First-principles data

Fe3AuN (Pm-3m) by r2SCAN => DOS at E<sub>F</sub> 0.48 per eV per atom
Pd2Au2In (C2/m) by r2SCAN => DOS at E<sub>F</sub> 0.36 per eV per atom
Au1 Ga2 Pd1 Sr1 (I-4m2) by r2SCAN => DOS at E<sub>F</sub> 0.40 per eV per atom
Al1 Ga6 Mg3 (Immm) by r2SCAN => DOS at E<sub>F</sub> 0.33 per eV per atom
Al2 Ga1 La1 Zn1 (I-4m2) by r2SCAN => DOS at E<sub>F</sub> 0.22 per eV per atom
EuMg2 (P63/mmc) by r2SCAN => DOS at E<sub>F</sub> 0.69 per eV per atom
As1 Pt1 Se1 (P2<sub>1</sub>3) by r2SCAN => DOS at E<sub>F</sub> 0.52 per eV per atom
C<sub>12</sub>H<sub>2</sub>AgCl<sub>2</sub>N<sub>4</sub> (P2/c) by r2SCAN+rVV10 => DOS at E<sub>F</sub> 0.092 per eV per atom
Ir2 Sr1 Ta1 Zr1 (I-4m2) by r2SCAN => DOS at E<sub>F</sub> 0.57 per eV per atom
Ru5 Ta1 Zr4 (P4/mmm) by r2SCAN => DOS at E<sub>F</sub> 0.45 per eV per atom
Ag1 Ca3 Ge3 (Cmcm) by r2SCAN => DOS at E<sub>F</sub> 0.15 per eV per atom
La10GaSi5 (C2) by r2SCAN => DOS at E<sub>F</sub> 0.78 per eV per atom